Computed values

compound & system & theory & remark & result \\
\hline
OH-terminated amorphous HfO₂ (6.7 OH nm⁻²) & O atom (bonded to H and Si, and to Hf of the surface; donating an H bond to O) of intact adsorbed SiMe3(OH), coverage 0.84 per nm² & r2SCAN on r2SCAN+rVV10 geometries & one small patch, and a learned potential made the glass & Bader charge of O (ground state) -1.50 e; Bader charge of O (with the core hole, counting its charge) -0.90 e; adsorbate's gain of Bader electrons with the core hole (which overstates the charge transfer) 0.18 \\
anatase titanium(IV) oxide & Ni at the Ti position, charge -1, spin 1/2, about D2d symmetry, nucleus: Ti with 6 O at 1.93 to 2.03 Å, 2.99 Å from the atom with the most spin, mean of 4 alike & HSE & hardly checked against measurements for such a metal & isotropic ⁴⁷Ti hyperfine coupling a 0.34 MHz; axial ⁴⁷Ti hyperfine coupling b (A∥ = a + 2b) -0.20 MHz \\